Relaxed structures from a DFT study of Mg substituting for Al at the Σ5 (310)[001] symmetric tilt grain boundary in L12 Al3Sc

They can include metastable forms and reference structures, such as a clean host or a free molecule. Learned potentials proposed many of the starting structures, and made any amorphous part.

A periodic cell (Al131MgSc44), relaxed in r2SCAN with the first 24 atoms held:
176
Lattice="8.1732 0 0 4.0866 12.923 0 0 0 29.1493" pbc="T T T"
Al 3.065 8.679 0.652
Al 7.152 8.679 0.652
Al 3.065 2.18 0.864
Al 7.152 2.18 0.864
Al 1.022 0.281 1.239
Al 5.108 0.281 1.239
Al 5.108 6.674 1.205
Al 9.195 6.674 1.205
Al 3.065 4.714 1.862
Al 7.152 4.714 1.862
Sc 7.152 11.267 1.947
Sc 11.238 11.267 1.947
Al 3.065 8.885 27.265
Al 7.152 8.885 27.265
Al 3.065 2.257 27.366
Al 7.152 2.257 27.366
Sc 5.108 10.694 28.375
Sc 9.195 10.694 28.375
Al 7.152 12.734 28.604
Al 11.238 12.734 28.604
Sc 5.108 3.984 28.725
Sc 9.195 3.984 28.725
Al 3.065 6.12 28.768
Al 7.152 6.12 28.768
Al 5.108 9.313 2.43
Al 9.195 9.313 2.431
Al 1.022 2.92 2.501
Al 5.109 2.919 2.501
Sc 3.065 7.358 3.214
Sc 7.152 7.358 3.214
Al 3.065 0.921 3.253
Al 7.151 0.921 3.253
Al 5.108 5.43 3.848
Al 9.194 5.43 3.848
Al 5.107 11.909 3.848
Al 9.194 11.909 3.848
Sc 3.065 3.518 4.533
Sc 7.152 3.518 4.533
Al 7.15 9.95 4.485
Al 11.237 9.95 4.485
Al 1.021 1.566 5.149
Al 5.108 1.566 5.148
Al 5.108 8.016 5.142
Al 9.194 8.016 5.142
Al 3.063 6.083 5.808
Al 7.151 6.083 5.808
Sc 7.15 12.545 5.784
Sc 11.237 12.545 5.784
Al 5.107 10.6 6.431
Al 9.194 10.599 6.429
Al 5.107 4.151 6.463
Al 9.194 4.151 6.463
Al 3.064 2.204 7.104
Al 7.15 2.204 7.104
Sc 3.063 8.658 7.098
Sc 7.15 8.658 7.098
Al 1.02 0.27 7.727
Al 5.106 0.27 7.728
Al 5.107 6.722 7.734
Al 9.193 6.721 7.734
Sc 3.063 4.784 8.412
Sc 7.148 4.784 8.412
Al 7.15 11.246 8.362
Al 11.235 11.246 8.362
Al 5.106 9.292 9.035
Al 9.192 9.293 9.034
Al 1.019 2.846 9.058
Al 5.105 2.845 9.059
Sc 3.062 0.893 9.668
Sc 7.149 0.893 9.668
Al 3.062 7.359 9.726
Al 7.15 7.36 9.726
Al 5.105 5.462 10.347
Al 9.192 5.46 10.346
Al 5.106 11.901 10.294
Al 9.192 11.9 10.297
Sc 7.15 9.957 10.9
Sc 11.235 9.957 10.901
Al 3.061 3.438 11.007
Al 7.151 3.438 11.007
Al 1.02 1.521 11.645
Al 5.107 1.519 11.643
Al 5.106 8.06 11.747
Al 9.192 8.058 11.743
Sc 3.068 6.02 12.334
Sc 7.145 6.021 12.334
Al 7.149 12.477 12.314
Al 11.235 12.477 12.314
Al 5.107 4.038 12.684
Al 9.193 4.047 12.69
Al 5.106 10.672 12.774
Al 9.192 10.659 12.779
Sc 3.065 2.226 13.793
Sc 7.148 2.226 13.793
Al 1.019 0.195 14.024
Al 5.106 0.181 14.025
Sc 3.092 8.937 14.114
Sc 7.122 8.937 14.114
Al 5.108 6.784 14.174
Al 9.195 6.777 14.152
Al 5.108 4.228 15.229
Al 9.196 4.228 15.234
Al 5.107 10.748 15.422
Al 9.193 10.758 15.433
Al 3.074 6.217 15.759
Al 7.144 6.216 15.759
Al 7.141 12.649 15.816
Al 11.248 12.649 15.816
Al 5.11 8.207 16.43
Mg 9.195 8.198 16.448
Sc 5.107 1.644 16.526
Sc 1.021 1.657 16.526
Al 3.069 3.6 17.014
Al 7.147 3.6 17.012
Al 7.124 10.037 17.09
Al 11.262 10.036 17.09
Sc 9.195 5.529 17.807
Sc 5.108 5.561 17.794
Al 5.107 12.002 17.835
Al 9.194 11.999 17.844
Al 3.065 1.017 18.434
Al 7.152 1.017 18.434
Al 3.068 7.495 18.431
Al 7.148 7.495 18.431
Al 1.022 2.963 19.075
Al 5.108 2.97 19.069
Sc 5.107 9.408 19.132
Sc 9.194 9.428 19.154
Al 3.066 4.906 19.727
Al 7.149 4.906 19.728
Al 7.147 11.361 19.743
Al 11.242 11.361 19.744
Sc 1.022 0.379 20.371
Sc 5.109 0.378 20.372
Al 5.109 6.84 20.395
Al 9.195 6.841 20.392
Al 3.065 2.324 21.017
Al 7.15 2.324 21.017
Al 3.066 8.773 21.055
Al 7.151 8.773 21.055
Sc 5.108 4.267 21.687
Sc 9.195 4.266 21.687
Al 5.108 10.721 21.696
Al 9.195 10.723 21.702
Al 3.064 6.201 22.324
Al 7.152 6.201 22.324
Al 7.152 12.656 22.317
Al 11.239 12.656 22.317
Al 5.108 1.68 22.949
Al 1.022 1.679 22.95
Sc 5.109 8.137 23.001
Sc 9.196 8.138 23.003
Al 3.065 3.63 23.622
Al 7.152 3.63 23.622
Al 7.152 10.078 23.651
Al 11.239 10.078 23.651
Al 5.108 5.564 24.321
Al 9.195 5.564 24.322
Sc 5.109 12.033 24.259
Sc 9.196 12.033 24.259
Al 3.066 1.025 24.882
Al 7.153 1.025 24.882
Al 3.066 7.457 24.942
Al 7.153 7.457 24.942
Sc 1.022 2.965 25.489
Sc 5.109 2.965 25.488
Al 5.108 9.484 25.593
Al 9.195 9.484 25.594
Al 7.151 11.402 26.23
Al 11.238 11.402 26.23
Al 3.065 4.861 26.342
Al 7.152 4.861 26.342
Al 1.021 0.447 26.9
Al 5.108 0.447 26.9
Sc 5.108 6.899 26.945
Sc 9.195 6.9 26.945

A periodic cell (Al131MgSc44), relaxed in r2SCAN with the first 24 atoms held:
176
Lattice="8.1732 0 0 4.0866 12.923 0 0 0 29.1493" pbc="T T T"
Al 3.065 8.679 0.652
Al 7.152 8.679 0.652
Al 3.065 2.18 0.864
Al 7.152 2.18 0.864
Al 1.022 0.281 1.239
Al 5.108 0.281 1.239
Al 5.108 6.674 1.205
Al 9.195 6.674 1.205
Al 3.065 4.714 1.862
Al 7.152 4.714 1.862
Sc 7.152 11.267 1.947
Sc 11.238 11.267 1.947
Al 3.065 8.885 27.265
Al 7.152 8.885 27.265
Al 3.065 2.257 27.366
Al 7.152 2.257 27.366
Sc 5.108 10.694 28.375
Sc 9.195 10.694 28.375
Al 7.152 12.734 28.604
Al 11.238 12.734 28.604
Sc 5.108 3.984 28.725
Sc 9.195 3.984 28.725
Al 3.065 6.12 28.768
Al 7.152 6.12 28.768
Al 5.108 9.311 2.43
Al 9.195 9.311 2.43
Al 1.022 2.918 2.5
Al 5.109 2.919 2.5
Sc 3.065 7.356 3.214
Sc 7.152 7.356 3.214
Al 3.065 0.919 3.252
Al 7.152 0.919 3.252
Al 5.108 5.428 3.846
Al 9.195 5.428 3.847
Al 5.107 11.905 3.847
Al 9.194 11.905 3.847
Sc 3.066 3.516 4.53
Sc 7.152 3.516 4.53
Al 7.151 9.946 4.485
Al 11.237 9.946 4.485
Al 1.022 1.561 5.145
Al 5.108 1.561 5.145
Al 5.108 8.012 5.143
Al 9.195 8.013 5.143
Al 3.064 6.079 5.807
Al 7.15 6.079 5.807
Sc 7.151 12.539 5.78
Sc 11.236 12.539 5.78
Al 5.107 10.592 6.43
Al 9.194 10.591 6.429
Al 5.108 4.148 6.46
Al 9.194 4.146 6.46
Al 3.062 2.198 7.097
Al 7.152 2.198 7.097
Sc 3.063 8.65 7.104
Sc 7.15 8.65 7.104
Al 1.02 0.262 7.72
Al 5.106 0.26 7.721
Al 5.107 6.717 7.74
Al 9.194 6.716 7.737
Sc 3.065 4.78 8.405
Sc 7.147 4.781 8.405
Al 7.149 11.237 8.36
Al 11.236 11.236 8.36
Al 5.105 2.838 9.048
Al 5.106 9.283 9.04
Al 9.192 9.285 9.038
Al 1.019 2.839 9.051
Sc 3.065 0.881 9.657
Sc 7.146 0.881 9.657
Al 3.063 7.349 9.742
Al 7.149 7.349 9.742
Al 9.192 5.457 10.344
Al 5.106 11.888 10.288
Al 9.192 11.887 10.293
Al 5.105 5.458 10.361
Sc 7.148 9.949 10.904
Sc 11.237 9.949 10.903
Al 3.072 3.43 10.986
Al 7.14 3.43 10.987
Al 1.02 1.494 11.617
Al 5.107 1.51 11.631
Al 5.106 8.053 11.767
Al 9.192 8.062 11.761
Al 7.149 12.467 12.309
Al 11.235 12.467 12.309
Sc 3.049 6.01 12.371
Sc 7.164 6.01 12.371
Al 9.193 3.998 12.615
Al 5.106 4.033 12.687
Al 5.106 10.667 12.783
Al 9.193 10.658 12.783
Sc 3.079 2.198 13.752
Sc 7.133 2.198 13.753
Al 1.019 0.193 14.02
Al 5.106 0.176 14.014
Al 5.108 6.809 14.194
Al 9.194 6.864 14.196
Sc 3.073 8.97 14.158
Sc 7.141 8.97 14.157
Al 5.111 4.258 15.227
Mg 9.194 4.265 15.193
Al 5.106 10.758 15.444
Al 9.194 10.752 15.441
Al 3.07 6.293 15.802
Al 7.148 6.294 15.802
Al 7.156 12.64 15.815
Al 11.234 12.64 15.815
Al 5.11 8.224 16.44
Al 9.196 8.226 16.449
Sc 1.021 1.625 16.535
Sc 5.108 1.662 16.514
Al 3.071 3.613 17.049
Al 7.146 3.613 17.051
Al 7.151 10.017 17.091
Al 11.237 10.016 17.09
Sc 5.109 5.582 17.81
Sc 9.195 5.592 17.83
Al 5.108 12.001 17.844
Al 9.194 12.009 17.84
Al 3.071 1.018 18.434
Al 7.147 1.018 18.435
Al 3.069 7.505 18.445
Al 7.148 7.505 18.445
Al 1.022 2.981 19.069
Al 5.109 2.98 19.069
Sc 5.108 9.414 19.125
Sc 9.194 9.412 19.127
Al 3.067 4.914 19.735
Al 7.149 4.915 19.735
Al 7.152 11.363 19.739
Al 11.236 11.363 19.739
Sc 1.023 0.384 20.37
Sc 5.109 0.384 20.373
Al 5.108 6.848 20.402
Al 9.196 6.85 20.409
Al 3.064 2.329 21.018
Al 7.152 2.329 21.018
Al 3.065 8.78 21.058
Al 7.152 8.78 21.058
Sc 5.108 4.27 21.692
Sc 9.195 4.271 21.692
Al 5.109 10.724 21.694
Al 9.195 10.724 21.694
Al 3.065 6.206 22.329
Al 7.152 6.206 22.33
Al 7.152 12.659 22.315
Al 11.239 12.658 22.315
Al 5.108 1.682 22.95
Al 1.022 1.682 22.95
Sc 5.109 8.142 23.006
Sc 9.196 8.142 23.007
Al 3.065 3.632 23.625
Al 7.152 3.632 23.625
Al 7.153 10.081 23.65
Al 11.239 10.081 23.65
Al 5.108 5.566 24.324
Al 9.195 5.566 24.325
Sc 5.109 12.032 24.256
Sc 9.196 12.033 24.256
Al 3.066 1.026 24.881
Al 7.153 1.026 24.881
Al 3.067 7.459 24.944
Al 7.153 7.459 24.944
Sc 1.022 2.967 25.491
Sc 5.108 2.967 25.49
Al 5.108 9.486 25.595
Al 9.195 9.487 25.594
Al 7.151 11.403 26.23
Al 11.238 11.403 26.23
Al 3.066 4.862 26.343
Al 7.152 4.862 26.343
Al 1.022 0.447 26.9
Al 5.108 0.448 26.899
Sc 5.108 6.901 26.946
Sc 9.195 6.901 26.946

A periodic cell (Al131MgSc44), relaxed in r2SCAN with the first 24 atoms held:
176
Lattice="8.1732 0 0 4.0866 12.923 0 0 0 29.1493" pbc="T T T"
Al 3.065 8.679 0.652
Al 7.152 8.679 0.652
Al 3.065 2.18 0.864
Al 7.152 2.18 0.864
Al 1.022 0.281 1.239
Al 5.108 0.281 1.239
Al 5.108 6.674 1.205
Al 9.195 6.674 1.205
Al 3.065 4.714 1.862
Al 7.152 4.714 1.862
Sc 7.152 11.267 1.947
Sc 11.238 11.267 1.947
Al 3.065 8.885 27.265
Al 7.152 8.885 27.265
Al 3.065 2.257 27.366
Al 7.152 2.257 27.366
Sc 5.108 10.694 28.375
Sc 9.195 10.694 28.375
Al 7.152 12.734 28.604
Al 11.238 12.734 28.604
Sc 5.108 3.984 28.725
Sc 9.195 3.984 28.725
Al 3.065 6.12 28.768
Al 7.152 6.12 28.768
Al 5.108 9.311 2.429
Al 9.195 9.311 2.43
Al 1.022 2.918 2.501
Al 5.109 2.919 2.501
Sc 3.065 7.356 3.215
Sc 7.152 7.357 3.215
Al 3.065 0.921 3.252
Al 7.152 0.92 3.252
Al 5.108 5.428 3.848
Al 9.195 5.428 3.848
Al 5.108 11.907 3.848
Al 9.194 11.907 3.847
Sc 3.065 3.517 4.534
Sc 7.152 3.517 4.534
Al 7.151 9.947 4.484
Al 11.237 9.947 4.484
Al 1.022 1.563 5.148
Al 5.108 1.564 5.146
Al 5.108 8.013 5.142
Al 9.195 8.013 5.142
Al 3.064 6.079 5.81
Al 7.151 6.079 5.81
Sc 7.151 12.542 5.781
Sc 11.237 12.543 5.782
Al 5.108 10.594 6.428
Al 9.195 10.594 6.428
Al 5.108 4.149 6.465
Al 9.194 4.15 6.465
Al 3.065 2.201 7.102
Al 7.151 2.201 7.102
Sc 3.063 8.651 7.101
Sc 7.151 8.651 7.101
Al 1.02 0.264 7.723
Al 5.107 0.264 7.724
Al 5.107 6.717 7.738
Al 9.194 6.715 7.739
Sc 3.063 4.781 8.415
Sc 7.15 4.781 8.415
Al 7.146 11.238 8.357
Al 11.24 11.238 8.356
Al 5.106 9.283 9.031
Al 9.193 9.285 9.033
Al 1.02 2.84 9.061
Al 5.106 2.842 9.06
Sc 3.065 0.885 9.657
Sc 7.148 0.885 9.658
Al 3.062 7.349 9.738
Al 7.151 7.35 9.738
Al 5.106 11.891 10.297
Al 9.193 11.89 10.294
Al 5.105 5.457 10.356
Al 9.192 5.453 10.36
Sc 7.152 9.942 10.893
Sc 11.233 9.941 10.892
Al 3.064 3.431 11.005
Al 7.149 3.431 11.005
Al 1.022 1.512 11.628
Al 5.107 1.517 11.638
Al 9.193 8.048 11.759
Al 5.106 8.054 11.763
Al 7.179 12.463 12.285
Al 11.208 12.463 12.286
Sc 3.057 6.008 12.365
Sc 7.156 6.007 12.366
Al 5.106 4.045 12.68
Al 9.194 4.004 12.688
Al 5.105 10.608 12.764
Al 9.193 10.647 12.78
Sc 3.11 2.247 13.795
Sc 7.104 2.247 13.795
Al 5.107 0.169 14.032
Mg 1.022 0.155 14.059
Sc 7.152 8.927 14.15
Al 5.108 6.792 14.181
Al 9.194 6.793 14.194
Sc 3.06 8.925 14.151
Al 5.11 4.246 15.222
Al 9.197 4.235 15.224
Al 9.193 10.728 15.434
Al 5.105 10.676 15.479
Al 3.066 6.248 15.777
Al 7.151 6.247 15.777
Al 7.173 12.64 15.891
Al 11.22 12.64 15.89
Al 5.109 8.187 16.437
Al 9.195 8.202 16.438
Sc 5.11 1.677 16.536
Sc 1.022 1.69 16.575
Al 3.072 3.624 17.017
Al 7.146 3.624 17.018
Al 7.167 10.002 17.091
Al 11.219 10.001 17.091
Sc 5.108 5.574 17.797
Sc 9.195 5.565 17.796
Al 5.108 12.017 17.835
Al 9.195 12.009 17.84
Al 3.062 7.494 18.433
Al 7.154 7.495 18.433
Al 3.072 1.029 18.45
Al 7.147 1.029 18.45
Al 1.023 2.984 19.09
Al 5.11 2.982 19.08
Sc 5.107 9.414 19.11
Sc 9.194 9.407 19.122
Al 3.066 4.915 19.733
Al 7.15 4.915 19.733
Al 7.152 11.362 19.739
Al 11.236 11.362 19.739
Sc 1.023 0.382 20.375
Sc 5.109 0.382 20.378
Al 5.108 6.847 20.395
Al 9.195 6.844 20.397
Al 3.065 2.331 21.026
Al 7.151 2.331 21.026
Al 3.066 8.776 21.05
Al 7.15 8.776 21.05
Sc 5.109 4.273 21.694
Sc 9.195 4.273 21.694
Al 5.108 10.72 21.689
Al 9.195 10.721 21.691
Al 3.066 6.207 22.323
Al 7.151 6.207 22.323
Al 7.151 12.656 22.317
Al 11.24 12.655 22.317
Al 1.022 1.681 22.953
Al 5.108 1.682 22.954
Sc 5.109 8.141 23.002
Sc 9.196 8.14 23.001
Al 3.066 3.633 23.626
Al 7.152 3.632 23.626
Al 7.152 10.079 23.647
Al 11.24 10.079 23.647
Al 5.108 5.567 24.323
Al 9.195 5.567 24.323
Sc 5.109 12.032 24.255
Sc 9.195 12.032 24.255
Al 3.066 1.026 24.882
Al 7.153 1.026 24.882
Al 3.067 7.46 24.942
Al 7.153 7.46 24.942
Sc 1.022 2.967 25.49
Sc 5.108 2.968 25.49
Al 5.108 9.486 25.593
Al 9.195 9.486 25.593
Al 7.151 11.403 26.229
Al 11.238 11.403 26.229
Al 3.066 4.862 26.343
Al 7.152 4.862 26.343
Al 1.021 0.446 26.899
Al 5.108 0.447 26.899
Sc 5.108 6.901 26.945
Sc 9.195 6.901 26.945

A slab (Al131MgSc44), relaxed in r2SCAN with the first 24 atoms held:
176
Lattice="8.1732 0 0 4.0866 12.923 0 0 0 42.1" pbc="T T F"
Al 3.065 2.261 19.645
Al 7.152 2.261 19.645
Al 3.065 8.894 19.55
Al 7.152 8.894 19.55
Sc 5.108 10.706 20.662
Sc 9.195 10.706 20.662
Al 7.152 12.741 20.888
Al 11.238 12.741 20.888
Sc 5.108 3.992 20.997
Sc 9.195 3.992 20.997
Al 3.065 6.126 21.046
Al 7.152 6.126 21.046
Al 3.065 8.679 22.084
Al 7.152 8.679 22.084
Al 3.065 2.187 22.296
Al 7.152 2.187 22.296
Al 5.108 6.667 22.637
Al 9.195 6.667 22.637
Al 1.022 0.276 22.675
Al 5.108 0.276 22.675
Al 3.065 4.716 23.289
Al 7.152 4.716 23.289
Sc 7.152 11.261 23.374
Sc 11.238 11.261 23.374
Al 5.108 6.75 6.497
Al 9.195 6.75 6.496
Sc 3.065 8.951 6.648
Sc 7.151 8.951 6.648
Al 5.105 4.3 7.476
Al 9.191 4.3 7.476
Al 5.11 10.808 7.559
Al 9.197 10.805 7.561
Al 7.153 12.478 8.049
Al 11.238 12.478 8.049
Al 3.066 6.316 8.17
Al 7.153 6.316 8.17
Sc 1.024 1.638 8.608
Sc 5.111 1.639 8.608
Al 5.105 8.258 8.776
Al 9.192 8.257 8.776
Al 3.063 3.64 9.278
Al 7.15 3.64 9.278
Al 7.152 10.037 9.413
Al 11.24 10.037 9.413
Al 5.109 11.981 10.047
Al 9.196 11.981 10.047
Sc 5.109 5.612 10.135
Sc 9.195 5.611 10.135
Al 3.066 1.012 10.601
Al 7.152 1.012 10.601
Al 3.067 7.52 10.752
Al 7.153 7.52 10.752
Al 1.024 2.969 11.286
Al 5.111 2.969 11.286
Sc 5.109 9.42 11.468
Sc 9.196 9.421 11.468
Al 3.066 4.885 12.009
Al 7.153 4.885 12.009
Al 7.153 11.374 11.992
Al 11.24 11.374 11.992
Sc 1.023 0.383 12.596
Sc 5.11 0.382 12.596
Al 5.11 6.838 12.707
Al 9.196 6.838 12.707
Al 3.066 2.325 13.254
Al 7.153 2.325 13.254
Al 3.065 8.787 13.364
Al 7.151 8.787 13.364
Sc 5.11 4.253 13.965
Sc 9.196 4.253 13.965
Al 5.11 10.739 13.975
Al 9.197 10.739 13.975
Al 3.067 6.197 14.623
Al 7.153 6.197 14.623
Al 7.153 12.671 14.571
Al 11.24 12.671 14.571
Al 1.022 1.68 15.209
Al 5.109 1.68 15.209
Sc 5.109 8.145 15.291
Sc 9.196 8.146 15.291
Al 3.066 3.628 15.897
Al 7.153 3.628 15.897
Al 7.152 10.089 15.929
Al 11.239 10.089 15.929
Sc 5.109 12.041 16.53
Sc 9.196 12.041 16.53
Al 5.109 5.565 16.607
Al 9.195 5.565 16.608
Al 3.065 1.032 17.149
Al 7.152 1.032 17.149
Al 3.065 7.459 17.228
Al 7.152 7.459 17.228
Sc 1.022 2.965 17.763
Sc 5.109 2.965 17.763
Al 5.109 9.494 17.878
Al 9.196 9.494 17.878
Al 7.153 11.413 18.507
Al 11.239 11.413 18.507
Al 3.066 4.864 18.621
Al 7.153 4.864 18.621
Al 1.022 0.453 19.177
Al 5.109 0.453 19.177
Sc 5.109 6.909 19.227
Sc 9.195 6.909 19.226
Al 1.021 2.922 23.93
Al 5.107 2.922 23.93
Al 5.109 9.308 23.864
Al 9.195 9.309 23.864
Sc 3.064 7.354 24.644
Sc 7.152 7.354 24.643
Al 3.064 0.915 24.687
Al 7.15 0.915 24.687
Al 5.108 5.43 25.286
Al 9.194 5.428 25.286
Al 5.109 11.903 25.283
Al 9.195 11.906 25.281
Al 7.151 9.947 25.919
Al 11.239 9.947 25.919
Sc 3.063 3.514 25.959
Sc 7.15 3.514 25.959
Al 1.02 1.561 26.589
Al 5.107 1.562 26.592
Al 5.108 8.014 26.573
Al 9.195 8.015 26.576
Al 3.063 6.08 27.246
Al 7.151 6.08 27.246
Sc 7.152 12.54 27.223
Sc 11.238 12.54 27.223
Al 5.107 4.145 27.9
Al 9.193 4.144 27.904
Al 5.108 10.6 27.873
Al 9.194 10.601 27.869
Al 3.066 2.202 28.548
Al 7.148 2.202 28.547
Sc 3.063 8.66 28.531
Sc 7.153 8.66 28.531
Al 1.022 0.277 29.177
Al 5.108 0.264 29.184
Al 5.107 6.726 29.171
Al 9.194 6.73 29.182
Al 7.153 11.254 29.82
Al 11.237 11.254 29.82
Sc 3.064 4.787 29.859
Sc 7.151 4.787 29.859
Al 1.022 2.844 30.499
Al 5.108 2.848 30.496
Al 5.108 9.301 30.459
Al 9.195 9.32 30.474
Sc 3.071 0.905 31.129
Sc 7.145 0.904 31.129
Al 3.074 7.375 31.163
Al 7.141 7.375 31.163
Al 5.108 5.426 31.82
Al 9.195 5.429 31.822
Al 5.109 11.914 31.751
Al 9.195 11.898 31.809
Sc 7.133 9.97 32.367
Sc 11.257 9.97 32.368
Al 3.065 3.482 32.472
Al 7.152 3.481 32.472
Al 9.194 8.001 33.001
Al 1.022 1.516 33.133
Al 5.108 1.551 33.124
Al 5.108 8.041 33.09
Sc 3.071 6.084 33.766
Sc 7.144 6.083 33.765
Al 7.157 12.502 33.885
Al 11.232 12.501 33.887
Al 5.108 4.129 34.291
Al 9.195 4.126 34.283
Al 5.11 10.753 34.276
Mg 9.195 10.535 34.569
Sc 3.059 2.241 35.085
Sc 7.158 2.241 35.086
Al 1.021 0.26 35.597
Al 5.107 0.334 35.609

A slab (Al131MgSc44), relaxed in r2SCAN with the first 24 atoms held:
176
Lattice="8.1732 0 0 4.0866 12.923 0 0 0 42.1" pbc="T T F"
Al 3.065 2.261 19.645
Al 7.152 2.261 19.645
Al 3.065 8.894 19.55
Al 7.152 8.894 19.55
Sc 5.108 10.706 20.662
Sc 9.195 10.706 20.662
Al 7.152 12.741 20.888
Al 11.238 12.741 20.888
Sc 5.108 3.992 20.997
Sc 9.195 3.992 20.997
Al 3.065 6.126 21.046
Al 7.152 6.126 21.046
Al 3.065 8.679 22.084
Al 7.152 8.679 22.084
Al 3.065 2.187 22.296
Al 7.152 2.187 22.296
Al 5.108 6.667 22.637
Al 9.195 6.667 22.637
Al 1.022 0.276 22.675
Al 5.108 0.276 22.675
Al 3.065 4.716 23.289
Al 7.152 4.716 23.289
Sc 7.152 11.261 23.374
Sc 11.238 11.261 23.374
Al 5.109 6.662 6.513
Al 9.197 6.736 6.496
Sc 3.16 8.845 6.596
Sc 7.059 8.845 6.596
Mg 9.197 10.976 7.245
Al 5.107 4.251 7.498
Al 9.194 4.295 7.495
Al 5.111 10.785 7.548
Al 7.091 12.542 8.124
Al 11.303 12.541 8.124
Al 3.056 6.296 8.169
Al 7.165 6.298 8.168
Sc 5.111 1.621 8.628
Sc 1.024 1.67 8.643
Al 9.193 8.306 8.72
Al 5.106 8.247 8.773
Al 3.068 3.637 9.303
Al 7.148 3.636 9.301
Al 7.159 10.051 9.368
Al 11.235 10.051 9.369
Al 9.196 11.968 10.01
Sc 5.11 5.61 10.138
Sc 9.195 5.62 10.134
Al 5.11 11.982 10.05
Al 3.066 1.024 10.625
Al 7.153 1.025 10.626
Al 3.066 7.532 10.731
Al 7.155 7.532 10.732
Al 1.025 2.976 11.302
Al 5.112 2.972 11.299
Sc 9.196 9.427 11.44
Sc 5.11 9.423 11.456
Al 3.067 4.894 12.013
Al 7.152 4.894 12.013
Al 7.155 11.373 11.986
Al 11.237 11.373 11.986
Sc 1.024 0.385 12.614
Sc 5.11 0.381 12.598
Al 5.11 6.844 12.704
Al 9.197 6.847 12.702
Al 3.068 2.328 13.264
Al 7.151 2.328 13.264
Al 3.065 8.792 13.353
Al 7.152 8.792 13.353
Sc 5.11 4.259 13.97
Sc 9.197 4.257 13.966
Al 5.11 10.736 13.97
Al 9.197 10.737 13.968
Al 3.067 6.201 14.621
Al 7.153 6.201 14.621
Al 7.155 12.669 14.572
Al 11.238 12.669 14.572
Al 1.023 1.682 15.213
Al 5.109 1.68 15.21
Sc 5.109 8.147 15.29
Sc 9.196 8.147 15.288
Al 3.066 3.632 15.899
Al 7.153 3.631 15.899
Al 7.153 10.09 15.925
Al 11.239 10.09 15.925
Sc 5.109 12.04 16.529
Sc 9.196 12.041 16.531
Al 5.109 5.568 16.608
Al 9.196 5.568 16.608
Al 3.065 1.032 17.151
Al 7.152 1.032 17.15
Al 3.065 7.461 17.227
Al 7.152 7.461 17.227
Sc 1.022 2.966 17.765
Sc 5.109 2.967 17.765
Al 5.109 9.494 17.877
Al 9.196 9.494 17.877
Al 7.153 11.412 18.507
Al 11.239 11.412 18.507
Al 3.066 4.866 18.62
Al 7.153 4.866 18.621
Al 1.022 0.453 19.177
Al 5.109 0.453 19.177
Sc 5.109 6.909 19.225
Sc 9.195 6.91 19.226
Al 1.021 2.923 23.929
Al 5.107 2.923 23.929
Al 5.109 9.308 23.863
Al 9.196 9.308 23.864
Sc 3.065 7.354 24.644
Sc 7.151 7.354 24.644
Al 3.064 0.916 24.686
Al 7.151 0.916 24.686
Al 5.108 5.43 25.287
Al 9.194 5.43 25.287
Al 5.109 11.904 25.281
Al 9.196 11.904 25.281
Al 7.152 9.946 25.919
Al 11.239 9.946 25.919
Sc 3.063 3.516 25.958
Sc 7.15 3.516 25.958
Al 1.021 1.565 26.587
Al 5.107 1.565 26.587
Al 5.108 8.013 26.576
Al 9.195 8.013 26.576
Al 3.063 6.08 27.248
Al 7.15 6.08 27.248
Sc 7.152 12.542 27.221
Sc 11.239 12.542 27.221
Al 5.107 4.147 27.904
Al 9.193 4.147 27.904
Al 5.108 10.598 27.869
Al 9.194 10.598 27.869
Al 3.064 2.209 28.544
Al 7.15 2.209 28.544
Sc 3.065 8.656 28.533
Sc 7.151 8.656 28.533
Al 1.022 0.278 29.17
Al 5.109 0.278 29.169
Al 5.108 6.728 29.181
Al 9.194 6.728 29.181
Al 7.152 11.251 29.813
Al 11.239 11.251 29.813
Sc 3.064 4.792 29.867
Sc 7.151 4.792 29.867
Al 1.022 2.851 30.499
Al 5.109 2.851 30.499
Al 5.108 9.302 30.47
Al 9.194 9.302 30.47
Sc 3.065 0.909 31.115
Sc 7.152 0.909 31.115
Al 3.064 7.377 31.182
Al 7.151 7.377 31.182
Al 5.109 11.908 31.744
Al 9.195 11.908 31.744
Al 5.108 5.423 31.834
Al 9.195 5.423 31.834
Sc 7.152 9.975 32.37
Sc 11.239 9.975 32.37
Al 3.064 3.473 32.478
Al 7.151 3.473 32.478
Al 1.022 1.522 33.117
Al 5.108 1.522 33.117
Al 5.107 8.035 33.09
Al 9.194 8.036 33.09
Sc 3.064 6.077 33.779
Sc 7.151 6.077 33.779
Al 7.152 12.478 33.857
Al 11.238 12.478 33.857
Al 5.108 4.103 34.297
Al 9.194 4.103 34.297
Al 5.11 10.726 34.255
Al 9.197 10.726 34.255
Sc 3.064 2.189 35.085
Sc 7.151 2.189 35.085
Al 1.02 0.214 35.593
Al 5.106 0.214 35.593
